DFT results

Formula  Theory  Remark  Static k value
a-Hf$_{0.75}$Si$_{0.25}$O$_{x}$N$_{y}$ (N/(N+O) = 0.16)  r2SCAN meta-GGA  a learned potential made the glass  15.1
a-Ge$_{5}$Se$_{95}$  r2SCAN meta-GGA  a learned potential made the glass  8.29